Calculations on Ru3IrGeSi3 (R3) with N12 yield a formation energy of -0.7 eV per atom. With DFT-PBEsol, we obtain for full-Heusler Ba2AuSb a formation energy of -0.9 eV per atom. With rMS-RPBEl, we obtain for PbSi3Ge4 (No. 156) (remark: doubtful: it includes the strain energy of another functional's geometry) a formation energy of 0.2 eV per atom. Calculations on PtRh2Cu (Cmmm) with hybrid DFT (HSE06) yield a formation energy of 0.0 eV per atom.